First-principles data

Crystal; Space group; System; Method; Remark; Result
orthorhombic Ga6P2As3Sb; Pmm2, #25; Cd_Ga defect (site 1 of 4), 1 in 12; r²SCAN+SOC; -; "computed widest band gap in the vicinity of the Fermi level 0.319 eV; computed electronic gap between occupied and empty levels 0.000 eV"
cubic Fe4MnW; F-43m, #216; Bi_W defect, 1 in 4; r2SCAN meta-GGA; -; "DOS within ~0.4 eV of EF 0.548 states/eV per atom; degree of spin polarisation around EF -5.36 %; net spin magnetization integrated over the cell 49.81 μB; max. atomic spin moment ms 3.602 μB"
KGa3; F222; neutral Ga vacancy (4-fold site), 24-atom cell, K-rich; DFT (PBEsol); -; formation energy 1.11 eV
rhombohedral Ni2PdCo (11-20); R3m, #160; 3.8 Å film; HSE06 hybrid DFT; -; computed VBM–CBM gap 0.00 eV
AlSr; -; slab model of the (11-20) surface, about 9 Å thick; DFT (PBEsol); -; "cell length a 7.738 angstrom; b lattice parameter 8.661 angstrom; mean nearest-neighbour distance 2.955 angstrom; out-of-plane distance between the outermost atoms 6.821 angstrom"
monoclinic Al3CuCo3; Cm, #8; -; MACE-MPA-0 (machine-learned potential); -; mean atomic volume 12.7 Å3/atom
2H-NbS2; -; La_Nb defect, 1 in 8; PET-OMat-S (machine-learned potential); doubtful: it includes the strain energy of another functional's geometry; substitutional energy 0.92 eV
orthorhombic In3SbTe2 (100); Immm, #71; 6.5 Å film; MACE-MPA-0 (machine-learned potential); -; surface energy 0.28 J/m²